Computed values

According to LDA, Al₄SeS₅ (Cm) (remark: doubtful) has a hole effective mass (harmonic mean over directions) of 0.530 m0.

At the r2SCAN level, Pb₃Si (Pmma) (remark: without LO-TO splitting) shows a highest-frequency Γ mode without LO–TO splitting of 273 cm⁻¹.

According to optB86b-vdW, HgSnBiAs (I2₁2₁2₁) (remark: doubtful: it includes the strain energy of another functional's geometry) has an alloy formation enthalpy from the I4̄2d parent compounds HgSnAs₂ and HgSnBi₂ of 23.80 meV/atom.

At the r2SCAN level, CaGa₃Al (I4mm) shows a ρλ figure of merit for c-axis transport of 58.22 10⁻¹⁶ Ω m².

According to PBEsol, AgCuCdSiSe4 (I-4) has a Voigt–Reuss–Hill shear modulus of 19.96 GPa, a Young's modulus (Voigt–Reuss–Hill average) of 54.25 GPa, an elastic stiffness constant C11 of 83.30 GPa, an elastic stiffness constant C12 of 57.58 GPa and an elastic stiffness constant C13 of 55.16 GPa.

According to PBEsol, GaAlN₂ (R3m) has a cell volume per atom of 10.9 A^3/atom.

At the r2SCAN level, MoCo (P4/mmm) shows a lowest q = 0 optical phonon frequency ν_opt (minus sign if imaginary) of 178.3 cm⁻¹.

Experiment gives unstrained Fe3Ga (Fm-3m) an ordered moment of 2.18 μB (for Fe, 298 K, site D). According to PBEsol, L12 Fe₃Ga (Pm3̄m) (ε_biax = -2% in the (001) plane) has a N(E) within ~0.2 eV of E_F of 0.571 states/eV per atom, a mean Fermi velocity ⟨v_F⟩ of 2.681 10⁵ m/s, a spin polarisation near the Fermi level of -5.08 %, a maximum local spin moment of 2.338 μB, an E_strained − E_unstrained of 4.472 meV/atom and an avg. in-plane stress (+ = tension) of -3.501 GPa.

According to MS-B86bl, Ca3FeCu2O6 (C2/m) has a N(E) within ~0.4 eV of E_F of 0.145 states/eV per atom, a spin polarisation near the Fermi level of -19.47 % and a maximum local spin moment of 2.793 μB.

According to PBEsol, MgZnSiO₄ (Imma) has a bulk elastic modulus of 178 GPa.

At the PET-MAD-S 1.6 (machine-learned potential) level, PbZn₄S₃Se₂ (C2/m) shows a Voigt–Reuss–Hill shear modulus of 25.69 GPa, a Young's modulus (Voigt–Reuss–Hill average) of 67.05 GPa, a Poisson's ratio (Voigt–Reuss–Hill average) of 0.305, a longitudinal sound speed in the polycrystalline material of 3.889 km s⁻¹, an aggregate shear-wave velocity V_S of 2.061 km s⁻¹ and a Debye temperature from elastic wave velocities of 253.3 K.

According to HSE12, Pb₃CdSSe₃ (Imm2) (ε_biax = +0.5% in the (001) plane) has a computed band gap of 1.55 eV.

At the MACE-MPA-0 (machine-learned potential) level, Sr₆SnO₈ (Fm3̄m) shows a longitudinal sound speed in the polycrystalline material of 5.606 km s⁻¹, an aggregate shear-wave velocity V_S of 3.263 km s⁻¹ and a Debye temperature from elastic wave velocities of 412.9 K.

At the HSE06 level, ScPtAg2 (P4/mmm) (at 10 GPa) shows a lowest q = 0 optical phonon frequency ν_opt (minus sign if imaginary) of 97.28 cm⁻¹.

At the r2SCAN level, MgPbSn₂Te₄ (P2/m) shows a lowest q = 0 optical phonon frequency ν_opt (minus sign if imaginary) of 14.21 cm⁻¹.

According to PBEsol, BaH2CdO2Cl2 (P3m1) has a bulk elastic modulus of 42 GPa.